Within r2SCAN meta-GGA, TiZn2Al5 intermetallic (C2/m) (+2% biaxial strain in the (010) plane, other dimensions held) is found to have an electronic density of states near the Fermi level (within about 0.2 eV) of 0.306 states/eV per atom, a strain energy per atom of 8.248 meV per atom and an average in-plane stress (tensile positive) of 3.938 GPa.
KGdRu2O6 (potassium gadolinium ruthenium oxide) (P4/mmm) was studied in LAK (remark: doubtful: the cells may be in different spin or electronic states, so their differences needn't come from the stated change), where its total magnetic moment per atom equals 1.10 μB per atom.